Calculated properties

## NbCo4Al3 (space group I4/mmm), +2% biaxial strain in the (001) plane, other dimensions held
DFT-r2SCAN results
density of states N(E) averaged over approximately EF ± 0.2 eV: 0.321 states/eV per atom
degree of spin polarisation around EF: 36.20 %
largest single-site spin moment (m_max): 0.795 μB
elastic strain energy: 12.59 meV atom⁻¹
⟨σ∥⟩ (tension positive): 8.076 GPa

## FeCo2Ge4 (space group C2/m, no. 12), +2.4% equibiaxial strain in (001)
MACE-MPA-0 (machine-learned potential) results
atomic volume: 15.3 A^3/atom

## TaCrW (space group P-4m2, no. 115)
DFT-PBEsol results
density of states N(E) averaged over approximately EF ± 0.4 eV: 0.950 states/eV per atom

## Mg2Sn3ZnO6 (space group Pm, no. 6)
TPSSh results
computed Eg (direct): 2.086 eV
median of the energy distribution of optical transitions: 5.945 eV

## Co2PdFe4 (space group I4mm, no. 107), +1.6% (110) biaxial strain, out-of-plane dimension fixed
EAM (force field) results
elastic strain energy: 7.566 meV atom⁻¹
⟨σ∥⟩ (tension positive): 6.108 GPa

## Sn2ZrPbO6 (space group P4mm, no. 99)
DFT-r2SCAN results
remark: doubtful
harmonic mean of the directional hole effective masses: 0.792 mₑ

## BaAg2CuF8 (space group I-4, no. 82), at a pressure of 10 GPa
DFT-PBEsol results
density of states N(E) averaged over approximately EF ± 0.4 eV: 0.286 states/eV per atom
degree of spin polarisation around EF: 27.71 %
largest single-site spin moment (m_max): 0.514 μB

## Mg2Al (space group C2/c, no. 15)
DFT-HSE06 results
density of states N(E) averaged over approximately EF ± 0.2 eV: 0.378 states/eV per atom

## CsHgTlCl6 (space group P312, no. 149)
BLYP results
E_form: -1.11 eV/atom

## H2GaCl5 (space group P1, no. 1)
SevenNet-l3i5+D3(BJ) (machine-learned potential) results
E_form: -0.89 eV/atom

## L12 VPd3, [001] axis strained uniaxially by +1.5%
TPSS results
remark: doubtful
Fermi-surface average of vF: 2.215 10⁵ m/s

## Na2MgHgF6 (space group R3, no. 146), R3-type order, 77% pairs of dissimilar atoms
B3LYP results
computed energy gap: 5.00 eV

## PbCdSTe (space group R3m, no. 160), +1.5% equibiaxial strain in (0001)
OFR2 results
computed Eg (direct): 0.729 eV

## C12H4N2S2 (space group P-1, no. 2)
vdW-DF-cx results
remark: doubtful: it includes the strain energy of another functional's geometry
E_form: 0.32 eV/atom

## Ti5ZnGe2 (space group I4/mmm, no. 139)
DFT-r2SCAN results
E_form: -0.28 eV/atom

## Ag2CuInS4 (space group I-42m), +1.6% biaxial strain in the (001) plane
DFT-HSE06 results
remark: doubtful: the average over energy may be far from the value at the Fermi level itself, and can even change the other way
density of states N(E) averaged over approximately EF ± 0.2 eV: 0.601 states/eV per atom

## Ag2MnSiSe4 (space group I-4, no. 82)
r2SCANh results
largest single-site spin moment (m_max): 4.431 μB

## Au2AgCu2In (space group P-6m2, no. 187)
SevenNet-l3i5 (machine-learned potential) results
E_form: -0.01 eV/atom

## Ge7Si (space group P-4m2, no. 115), [100] axis strained uniaxially by -1%
DFT-r2SCAN results
atomic volume: 22.3 A^3/atom

## EuCuSF (space group P4/nmm, no. 129), [001] axis strained uniaxially by +1%
DFT-PBEsol results
net magnetic moment μ: 1.75 μ_B/atom

## ZrTi3Se6Te2 (space group P3m1)
DFT-HSE06 results
computed energy gap: 0.00 eV

## Y2W (space group I4/mmm, no. 139), at a pressure of 2 GPa
DFT-HSE06 results
atomic volume: 25.6 A^3/atom

## ScTi3P2 (space group I4mm, no. 107)
DFT-PBEsol results
E_form: -1.17 eV/atom

## Co3Pd2 (space group P4/mmm)
EAM (force field) results
remark: without LO-TO splitting
highest phonon wavenumber at q = 0 (without LO–TO splitting): 286 cm⁻¹